alpha-PbO2-type germania, -1% biaxial strain in the (010) plane by r²SCANh → calculated band-gap energy 3.98 eV [measured: unstrained GeO2 (rutile, P42/mnm): band gap = 4.6 eV]
YGaN2 [R-3m] by evGW0@r²SCAN → calculated band-gap energy 2.22 eV